Computed values

| Compound | Method | Mo-C distance in the transition state (breaking bond) [Å] | Magnitude of the transition state's imaginary frequency (rigid slab) [cm-1] | Net Bader charge on the adsorbate in the transition state [e] | Zero-point correction to the forward barrier [eV] |
|---|---|---|---|---|---|
| MoO2(C2H5)I(a) → MoO2I(a) + C2H5(a) on the molybdenum (110) surface | rev-vdW-DF2 | 3.23 | 24 | -2.31 | -0.03 |